Calculated properties

formula; symmetry; case; theory; distance from the O atom to its nearest neighbour, Ga (charge +1) [Å]; displacement of the O atom from the lattice site (charge +1) [Å]
wurtzite gallium(III) nitride; No. 186; oxygen at the nitrogen position; hybrid DFT (HSE06); 2.03; 0.01